{"compound": "orthorhombic MgUB₂O₇", "space_group": "Pbcm", "system": "calculated at 600 K", "method": "r2SCAN meta-GGA", "percentage of the inverse lifetime of heat-carrying phonons due to four-phonon collisions": 15, "100 × κC/(κP + κC)": 26}
{"compound": "hexagonal zirconium diselenide", "space_group": "P6₃mc", "system": "calculated at 300 K", "method": "r2SCAN+rVV10", "percentage of the inverse lifetime of heat-carrying phonons due to four-phonon collisions": 7, "100 × κC/(κP + κC)": 1}
{"compound": "NaHF2", "space_group": "R-3m", "system": "at 300 K", "method": "r2SCAN meta-GGA", "percentage of the inverse lifetime of heat-carrying phonons due to four-phonon collisions": 23, "100 × κC/(κP + κC)": 3}
{"compound": "rhombohedral BaSb₂B₂O₇", "space_group": "R32", "system": "calculated at 300 K", "method": "r2SCAN meta-GGA", "percentage of the inverse lifetime of heat-carrying phonons due to four-phonon collisions": 23, "100 × κC/(κP + κC)": 16}